First-principles data

Within r²SCAN on r²SCAN+rVV10 geometries, a surface Ti atom (bonded to H and 8 Si, and to Ge of the adsorbate; level with the adsorbate-free surface's top heavy atom) beside reacted GeH4 (split into GeH3 (on Si and Ti) and H (on Si and Ti)) on bare, unpassivated (001) surface of the C54 polymorph of TiSi2 (adsorption density 0.64 nm⁻²) (remark: the thin slab distorts; the surface is metastable, as it has a lower form; other products may be lower) is found to have a ground-state partial charge on Ti from Bader analysis of 1.25 e and a Ti Bader charge (core-hole state, incl. hole charge) of 0.84 e.
The point defect Cu_i in ordered In0.75Al0.25As (space group P-43m, cubic) (ordered compound, μi set to the pure elements) was studied in r²SCAN+rVV10 with HSE06 band edges (remark: a lower state may be missing; not checked against measurements), where its ΔHf (EF = E_VBM + Eg/2) equals 0.96 eV and its ground-state defect charge for EF − EV = Eg/2 equals 1 e.
An O atom (neighbours Ga at 1.87 Å (which has 4 O), Zn at 2.01 Å (5 O), In at 2.14 Å (4 O); 5.27 Å from the defect) at an O vacancy holding one H (charge 0; as H on metal; the missing O was bonded to 2 Ga and 1 Zn; nearest metals Ga at 1.9 Å, Zn at 1.9 Å, Ga at 2.5 Å, Ga at 3.2 Å and In at 3.4 Å) in amorphous 1:3:2 indium-gallium-zinc oxide was studied in HSE06 on r²SCAN geometries (remark: a learned potential made the glass; this form is never the stable one in HSE06), where its s-like net spin within the atom's PAW radius equals 0.013 electrons and its on-site p spin magnetisation within the PAW radius equals 0.092 electrons.
plasma-free ALD of Rh metal on Rh(111) by successive pulses of RhH(CO)4, NH3 and H2 (doses: 10 Pa for 2 s then 100 Pa for 10 s then 100 Pa for 10 s, with 5 s purges) was studied in a mean-field microkinetic model on optB88-vdW//rev-vdW-DF2 (worse than guessing on published processes) (remark: this model missed its lab check; the model has no sink for the precursor's carbon, so any that stays limits growth; unlimited, CVD-like growth from an endless supply of gas), where its net GPC (Rh, 300 °C) equals 150000 atoms/nm² and its net GPC (Rh, 400 °C) equals 140000 atoms/nm².
Within r²SCAN-D4//PBE0-D3(BJ), gaseous [V(NH2)4]2 (remark: a ground state's spin is unsure) is found to have an E(triplet) − E(singlet) of 1.0 kJ/mol.
Within a collision-limit estimate on PBE0-D3(BJ), the gas-phase reaction SF → S + F (remark: not checked against measurements) is found to have a log10 k∞ (s⁻¹), upper bound, 200 °C of -23.3, a log10 k∞ (s⁻¹), upper bound, 300 °C of -16.6 and a log10 k∞ (s⁻¹), upper bound, 400 °C of -11.8.
gaseous CuCl(NH2) (name: amidochlorocopper) was studied in B2GP-PLYP-D3(BJ)//ωB97X-D3(BJ) (remark: not checked against measurements; an electronic state is unsure; lacks the spin-orbit correction), where its vertical ionization potential equals 9.92 eV.
gaseous SiH(NH2)3 (name: triaminosilane) was studied in binary-encounter-Bethe (BEB) theory on Hartree-Fock orbitals with an ωB97M-V threshold (remark: not checked against measurements), where its kiz (Maxwellian, Te = 2 eV) equals 2.7e-16 m³/s, its kiz (Maxwellian, Te = 3 eV) equals 2.2e-15 m³/s, its kiz (Maxwellian, Te = 5 eV) equals 1.4e-14 m³/s and its kiz (Maxwellian, Te = 10 eV) equals 7.3e-14 m³/s.
Interstitial helium diffusion in c-silicon (path: the lowest for long-range travel, charge 0) was studied in DFT (PBEsol) (remark: the same calculation in r2SCAN missed its lab check), where its lowest principal component of the activation elastic dipole tensor, transition state minus the orientation average of the ground state (positive if the crystal expands) equals -2.7 eV, its intermediate principal component of the activation elastic dipole, saddle point minus orientation-averaged ground state (positive if it expands the crystal) equals 3.0 eV and its maximum eigenvalue of the elastic dipole difference P_saddle − ⟨Pgs⟩, with ⟨ ⟩ the average over orientations (positive = expansive) equals 3.0 eV.
the gas-phase abstraction Rh(Me-amd)(CO)2 + H → Rh(CH3NC(CH2)NCH3)(CO)2 + H2 (Me-amd: N,N'-dimethylacetamidinate) was studied in transition-state theory with Eckart tunneling on ωB97M-V//ωB97X-D3(BJ) (remark: not checked against measurements), where its common logarithm of the high-pressure limiting rate coefficient in cm³ molecule⁻¹ s⁻¹ at 100 °C equals -15.8, its common logarithm of the high-pressure limiting rate coefficient in cm³ molecule⁻¹ s⁻¹ at 200 °C equals -14.9, its common logarithm of the high-pressure limiting rate coefficient in cm³ molecule⁻¹ s⁻¹ at 300 °C equals -14.3 and its common logarithm of the high-pressure limiting rate coefficient in cm³ molecule⁻¹ s⁻¹ at 400 °C equals -13.8.
Within rev-vdW-DF2, the SiH2SiH2/HfSi(210) adsorption system (Si-terminated surface, crystal axes chosen so that b < c < a) is found to have a shortest adsorbate-surface Si-Si bond length of 2.37 Å, a d_min(Si–Hf), adsorbate Si to surface Hf of 2.70 Å, a d_min(H–Hf), adsorbate H to surface Hf of 2.11 Å, a maximum Si-H bond length within the adsorbate of 1.60 Å and a Si–Si bond distance in the adsorbate of 2.56 Å.
monoclinic (P21/c) ZrO2 with Al on 3.12% of the cation sites and F on 1.56% of the anion sites (stress-free, one quasi-random Zr31AlO63F cell) was studied in r²SCAN+rVV10, where its average Bader charge of Al equals 2.60 e, its average Bader charge of Zr equals 2.68 e, its average Bader charge of O equals -1.35 e and its average Bader charge of F equals -0.84 e.